single hydrogen atom at an oxygen vacancy site in amorphous In-Ga-Zn oxide, cation ratio In:Ga:Zn = 4:2:3, charge -1, H coordinated by Zn at 1.57 Å and In at 2.08 Å, nearest-neighbour O of H at 2.38 Å by r²SCAN (remark: a learned potential made the glass; this method's wavenumbers just missed their lab check) -> highest H vibrational frequency in the harmonic approximation 1783 cm⁻¹, Bader charge of the hydrogen atom -0.46 e
one HF molecule on free-standing monolayer 1H-WSe2 with two Se vacancies, one in each face and as close as they can be by HSE06-D3(BJ) on r2SCAN+rVV10 geometries (remark: r2SCAN+rVV10 missed its lab check on the few such cases measured; the molecule can also react with the sheet) -> E(physisorbed system) − E(clean surface) − E(free adsorbate) -0.310 eV
gas-phase reaction Zn(C2H5)(acac) → Zn(C2H5)(CH3) + CH3C(O)CHCO, acac: acetylacetonate by r2SCAN+rVV10//PBE0-D3(BJ) (remark: the same calculation in ωB97M-V missed its lab check on main-group barriers; the saddle lies below the separated products; a bond opens before this saddle, over an unknown barrier) -> ΔH‡(298 K), single step 222.8 kJ/mol
HfF4 on Si0.5Ge0.5(100)-(2×1):H, one H on every dimer atom, associative (non-dissociative) adsorption at 0.82 nm⁻² by HSE06-D3//r2SCAN+rVV10 (remark: not checked against measurements; one random arrangement of the alloy) -> adsorption energy E_ads (negative = exothermic) -0.64 eV
Co (0001), bare, butylphosphonic acid adsorbed, 1.47 nm² surface unit cell by r2SCAN+rVV10 -> d(O_ads–Co_surf), shortest 2.13 angstrom, adsorption-induced elongation of the molecule's longest-stretched P-O bond 4 %, q_Bader of the adsorbed molecule -0.07 e
cleavage of the Si–H bond in the SiH2(GeH3)–H cluster model of SiGe by OH⁻ in aqueous solution, plus 3 explicit H2O, etchant conc. 1 M, proceeding associatively by LC-ωPBE-D3(BJ)/SMD//B3LYP-D4 (remark: this method missed its lab check) -> largest free energy barrier at 25 °C measured from the reactants or any preceding minimum 75.1 kJ/mol, log₁₀(k_TST/s⁻¹) per bond (25 °C, [etchant] = 1 M) -0.4
cubic indium arsenide in F-43m, Ta on the In site, charge state +2, free-carrier scattering neglected, defect concentration 1 × 10²⁰ cm⁻³ by PBEsol (partly with r2SCAN force constants) + T-matrix and Boltzmann transport (remark: the same calculation in r2SCAN missed its lab check on dopants that give free carriers; the defect's scattering is probably a little low; the change in the bonds probably reaches beyond the atoms calculated; from a small supercell, whose images affect the defect strongly; the host's gap nearly or wholly closes in this functional) -> phonon thermal conductivity at room temperature with mean free paths limited to 20 nm by boundary scattering 2.29 W m-1 K-1, phonon thermal conductivity at room temperature with mean free paths limited to 100 nm by boundary scattering 4.15 W m-1 K-1, phonon thermal conductivity at room temperature with mean free paths limited to 1000 nm by boundary scattering 7.20 W m-1 K-1
interstitial O in a heterostructure of amorphous Al2O3 between TiN(001) electrodes, located in the electrode at a distance of 2.5 Å from interface #1, areal concentration 8.6×10¹³ cm⁻² by LAK (remark: one site in one model; the defect moves or rebonds away from this site; includes a wider rearrangement of the stack; only its sign was checked against measurements) -> electron injection barrier shift (positive = EWF increase) -0.09 eV
Y,Ge-codoped polar orthorhombic (Pca2_1) ZrO2 with Y on 6.25% and Ge on 3.12% of the cation sites and compensating vacancies on 1.56% of the O sites, unstressed, disorder represented by a single Zr29Y2GeO63 quasirandom cell by r2SCAN+rVV10 -> effective number of nearest neighbors of Y 6.7, average bond distance of Y to its bonded neighbors 2.268 angstrom, effective number of nearest neighbors of Zr 6.6, average bond distance of Zr to its bonded neighbors 2.141 angstrom, effective number of nearest neighbors of Ge 4.0, average bond distance of Ge to its bonded neighbors 1.806 angstrom
LiPdAl2 in Fm-3m, r2SCAN structure by LAK + Boltzmann transport with a constant relaxation time (remark: the same calculation in r2SCAN missed its lab check on Hall coefficients for a constant mean free path) -> normal Hall coefficient at 295 K (low field, negative for n-type conduction) 1.73 ×10⁻¹⁰ m³/C
amorphous In-Ga oxide (In:Ga = 3:1), In atom (bonded to 5 O; 3.86 Å from the defect) at an O vacancy (charge +2; the missing O was bonded to 4 In; nearest metals In at 2.4 Å, In at 2.5 Å, In at 2.6 Å, In at 3.1 Å and In at 3.2 Å) by r²SCAN (remark: not checked against measurements; a learned potential made the glass; includes a lasting rearrangement of the glass; without the cell's charged background, about 0.2 eV higher per unit of positive charge; with the core hole its sign may differ) -> initial-state In 1s core-level binding energy shift relative to the In average in the defect-free film -0.07 eV, In 1s binding energy shift in the initial-state approximation, relative to the same atom without the defect -0.25 eV
bare Mo(110), C atom (bonded to 2 O and C, and to Mo of the surface) of intact adsorbed EtCOOH, coverage 0.89 per nm² by PBEsol ΔSCF on r2SCAN+rVV10 geometries (remark: its lab check passed, but had no case like this) -> C 1s core-level binding energy relative to E_F (calibrated against one experimental peak) 286.64 eV
pair of neutral P and Cs atoms in vacuum, b = 0 trajectory on the lowest electronic state found, as a function of relative translational energy by scalar-relativistic PBE0 (remark: not checked against measurements) -> classical turning point at 1 eV 2.148 angstrom, classical turning point at 3 eV 1.950 angstrom, classical turning point at 10 eV 1.694 angstrom, classical turning point at 30 eV 1.438 angstrom, classical turning point at 100 eV 1.130 angstrom, classical turning point at 300 eV 0.832 angstrom
h-boron nitride in P6_3/mmc, O on the N site, at the measured lattice, charge 0, spin 1/2, about Cs symmetry, nucleus: N with 3 B at 1.43 to 1.46 Å, 2.91 Å from the atom with the most spin, mean of 2 alike by DD-PBE0 on HSE06 geometries -> ¹⁴N isotropic hyperfine coupling constant 0.74 MHz, dipolar hyperfine coupling T of ¹⁴N (A∥ = A_iso + 2T) 0.13 MHz, e²Qq/h (¹⁴N) 0.35 MHz, N↑ − N↓ in the atom's Voronoi cell 0.003 electrons
tetragonal Al3Ru2 in I4/mmm, Cl hopping between interstitial positions, fastest direction, in the (001) plane, at 1 bar Cl2, assuming a dilute solution and no compound formation by r2SCAN + harmonic transition-state theory (remark: not checked against measurements; reaching this path from the most stable site may cost more) -> log10 permeability in atoms/(m·s) at 100 °C -64.1, log10 permeability in atoms/(m·s) at 400 °C -27.9, log10 permeability in atoms/(m·s) at 800 °C -11.0
gaseous ZrF4, N2 bath gas at 100 Pa, reactant at 10 Pa by CCSD(T)//PBE0-D3(BJ) (remark: not checked against measurements) -> lg of the equilibrium fraction of formula units occurring as monomers at 100 °C -1.7, lg of the equilibrium fraction of formula units occurring as monomers at 200 °C -0.2, lg of the equilibrium fraction of formula units occurring as monomers at 300 °C 0.0, lg of the equilibrium fraction of formula units occurring as monomers at 400 °C 0.0